copper aluminum hafnium sulfide (CuAlHfS4) in #74 by r2SCAN meta-GGA → formation energy -1.3 eV per atom
Fr2(NO2)(NO3) in #46 by r2SCAN meta-GGA → formation energy -1.0 eV per atom
Mg-Cu-Ga compound Mg4CuGa5 in #79 by r2SCAN meta-GGA → formation energy -0.1 eV per atom
Sc-Ru-Cu compound Sc5RuCu4 in #123 by r2SCAN meta-GGA → formation energy -0.4 eV per atom
Y-Ta-Pt-Ga compound Y2TaPt4Ga3 in #115 by r2SCAN meta-GGA → formation energy -1.0 eV per atom
RhTe2 in C2/m by r2SCAN meta-GGA → formation energy -0.5 eV per atom
Lu(SeO3)F in P21/m by r2SCAN meta-GGA → formation energy -2.5 eV per atom
KCu2Mg2V3O12 in #15 by r2SCAN+U → formation energy -2.2 eV per atom